1. L12 Ni3Pt in Pm-3m: r2SCAN E<sub>f</sub> -0.09 eV atom⁻¹
2. SrIrO<sub>3</sub> in Cmcm: r2SCAN cell volume per atom 12.3 A^3/atom
3. TlCu<sub>3</sub>O<sub>2</sub> in I4/mmm: Boltzmann equation in the hybrid HSE06 relative coherence contribution to the lattice thermal conductivity at 300 K (HSE06) 34 %, anisotropy factor κ<sub>lat</sub>(max)/κ<sub>lat</sub>(min) at T = 300 K from the BTE with the HSE06 hybrid functional 1.80, phonon thermal conductivity κ<sub>ph</sub> in the direction where it is lowest, from the Boltzmann equation with HSE06 at 300 K 0.32 W/mK, mode-averaged phonon linewidth normalized by frequency at 300 K with the HSE06 hybrid functional 4.6 %, mean phonon thermal conductivity at 300 K from Boltzmann transport with the HSE06 hybrid functional 0.49 W/mK
4. Be<sub>2</sub>W<sub>3</sub>O<sub>8</sub> in P6<sub>3</sub>mc: r2SCAN net magnetic moment μ 0.00 μ_B/atom